{"formula": "CaRhP", "sg": "P6₃/mmc", "xc": "PET-OMat-S (machine-learned potential)", "cell volume per atom [A^3/atom]": 19.8}
{"formula": "Ba2Ag5LaSe5S", "sg": "Cm", "case": "-1% biaxial strain in the (010) plane", "xc": "DFT (r2SCAN)", "cell volume per atom [A^3/atom]": 25.9}